According to r2SCAN+rVV10 with HSE06 band edges, fluorine at a substitutional site (F(Se)) in trigonal elemental selenium has a transition level above valence band (+1/0) of 0.23 eV, a transition level below conduction band (+1/0) of 1.34 eV, a transition level above valence band (0/-1) of 0.79 eV and a transition level below conduction band (0/-1) of 0.78 eV.